Simulation summary

Q: What does r2SCAN give for an O atom (bonded to 2 In, 1 Ga and 1 Zn at 1.95 to 2.22 Å) in In-Ga-Zn oxide (amorphous, 3:1:1 metal atomic ratio) (quenched structure 8, no defects) (remark: such values missed their lab check; a learned potential made the glass)?
A: The quadrupole coupling C_Q of ¹⁷O is -2.41 MHz and the field-gradient asymmetry η is 0.28.

Task: estimate the r2SCAN molecular dynamics result for the recoil ejection of H3O from the surface of α-cristobalite SiO<sub>2</sub>(101) with 4.9 ≡Si–OH per nm² and 2.5 added HCl per nm² (kick along the outward normal to the group H3O as a whole, which has no covalent bonds to the surface and whose O lies 0.99 Å below the highest atom, 1.63 nm² cell at 0 K, one trajectory after a recoil of 1.678 eV, the departing fragment being the kicked atoms with any ligands that hung on them, less any that have broken away) (remark: may be off, as the trajectory didn't conserve energy well).
Answer: greatest force pulling the departing fragment back 2.25 eV/Å and rise of the departing fragment at the greatest force 5.01 Å